Computed values

When ZrRuCu₂ [P4/mmm] is calculated with LDA+SOC, the density of states N(E) averaged over approximately EF ± 0.2 eV is 0.209 states/eV per atom and the avg. Fermi velocity vF is 4.324 10⁵ m/s.

When Y₄AgAl₃ [I4/mmm] is calculated with LDA, the density of states N(E) averaged over approximately EF ± 0.2 eV is 0.618 states/eV per atom.

When Ca₂La₄Pb₂ON [I4/mmm] (on the lattice of Ca2La4Sn2ON) is calculated with LDA, the density of states N(E) averaged over approximately EF ± 0.2 eV is 0.683 states/eV per atom.

We ran PBEsol on Y₃ScC₂Te₂ [P3m1] and found that its density of states N(E) averaged over approximately EF ± 0.2 eV is 0.229 states/eV per atom, its Voigt–Reuss–Hill shear modulus is 59.24 GPa, its Young's modulus (Voigt–Reuss–Hill average) is 147.6 GPa, its elastic constant C11 is 159.4 GPa, its elastic constant C12 is 55.13 GPa and its elastic constant C13 is 65.18 GPa.

When Sr₂SnPbSi [Pm] is calculated with r2SCAN+SOC, the density of states N(E) averaged over approximately EF ± 0.2 eV is 0.340 states/eV per atom.

When ScBiS₂ [C2/c] (-2.4% uniaxial strain along [010], other dimensions held) is calculated with PBEsol, the density of states N(E) averaged over approximately EF ± 0.2 eV is 0.135 states/eV per atom, the strain energy Es is 3.882 meV atom⁻¹ and the σ (uniaxial, tension positive) is -2.283 GPa.

We ran HSE06 on PdCu [R3̄m] and found that its density of states N(E) averaged over approximately EF ± 0.2 eV is 0.321 states/eV per atom and its avg. Fermi velocity vF is 8.460 10⁵ m/s.

We ran HSE06 on LuSbS [I4/mmm] and found that its density of states N(E) averaged over approximately EF ± 0.2 eV is 0.042 states/eV per atom.